First-principles data

1. Gd₁₃Sc₃O₂₄ (No. 148), site: Gd1: PBEsol, at the ground state's structure estimated energy separation from the Ce³⁺ 5d state to the conduction band minimum 0.84 eV
2. GdLu₂Al₅O₁₂ (No. 142): PBEsol, at the ground state's structure estimated energy separation from the Ce³⁺ 5d state to the conduction band minimum 0.67 eV
3. Y₃Sc₂Al₃O₁₂ (No. 230): PBEsol, at the ground state's structure estimated energy separation from the Ce³⁺ 5d state to the conduction band minimum 0.60 eV
4. Sr₂Si₅N₈ (No. 31): r2SCAN+U, at the ground state's structure estimated energy separation from the Ce³⁺ 5d state to the conduction band minimum 1.40 eV
5. Ca₃MgHfSi₃O₁₂ (No. 206): r2SCAN+U, at the ground state's structure estimated energy separation from the Ce³⁺ 5d state to the conduction band minimum 1.07 eV
6. GdInBr₆ (No. 5): r2SCAN+U, at the ground state's structure estimated energy separation from the Ce³⁺ 5d state to the conduction band minimum 0.05 eV
7. Cs₂NaLaI₆ (No. 225): PBEsol, at the ground state's structure estimated energy separation from the Ce³⁺ 5d state to the conduction band minimum 0.84 eV
8. BaSrLaAlO₅ (No. 46): PBEsol, at the ground state's structure estimated energy separation from the Ce³⁺ 5d state to the conduction band minimum 0.69 eV
9. Gd₃GaO₆ (No. 36): r2SCAN+U, at the ground state's structure estimated energy separation from the Ce³⁺ 5d state to the conduction band minimum -0.03 eV
10. Li₁₀SrLa₄Al₄SiO₂₀ (No. 8): PBEsol, at the ground state's structure estimated energy separation from the Ce³⁺ 5d state to the conduction band minimum 0.88 eV
11. BaY₂AlO₄N (No. 140): PBEsol, at the ground state's structure estimated energy separation from the Ce³⁺ 5d state to the conduction band minimum 0.73 eV
12. ordered LiSrGa₀.₇₅Al₀.₂₅N₂ (No. 6): r2SCAN+U, at the ground state's structure estimated energy separation from the Ce³⁺ 5d state to the conduction band minimum 0.55 eV
13. La₂OCl₄ (No. 11): r2SCAN+U, at the ground state's structure estimated energy separation from the Ce³⁺ 5d state to the conduction band minimum 0.25 eV
14. LaGdO3 (Pnma): PBEsol, at the ground state's structure estimated energy separation from the Ce³⁺ 5d state to the conduction band minimum 0.42 eV
15. GdH₉C₆O₉ (No. 4): PBEsol, at the ground state's structure estimated energy separation from the Ce³⁺ 5d state to the conduction band minimum 0.52 eV
16. NaYSiO₄ (No. 62): r2SCAN+U, at the ground state's structure estimated energy separation from the Ce³⁺ 5d state to the conduction band minimum 0.28 eV
17. GdLuO3 (R-3): PBEsol, at the ground state's structure estimated energy separation from the Ce³⁺ 5d state to the conduction band minimum 0.25 eV
18. Cs2KGdH6 (Fm-3m): r2SCAN+U, at the ground state's structure estimated energy separation from the Ce³⁺ 5d state to the conduction band minimum 0.57 eV
19. LaAlBr₆ (No. 91): r2SCAN+U, at the ground state's structure estimated energy separation from the Ce³⁺ 5d state to the conduction band minimum 0.83 eV
20. SrHfSiO₅ (No. 15): r2SCAN+U, at the ground state's structure estimated energy separation from the Ce³⁺ 5d state to the conduction band minimum 1.13 eV
21. β-Ca₂SiO₄ (No. 14), site: Ca1: r2SCAN+U, at the ground state's structure estimated energy separation from the Ce³⁺ 5d state to the conduction band minimum 1.21 eV
22. CaAl2O4 (P21/m): r2SCAN+U, at the ground state's structure estimated energy separation from the Ce³⁺ 5d state to the conduction band minimum 0.98 eV
23. YAlBr6 (P-1): r2SCAN+U, at the ground state's structure estimated energy separation from the Ce³⁺ 5d state to the conduction band minimum 0.92 eV
24. ordered LiBaMgAlGe₀.₅Si₀.₅N₄ (No. 81): PBEsol, at the ground state's structure estimated energy separation from the Ce³⁺ 5d state to the conduction band minimum 0.92 eV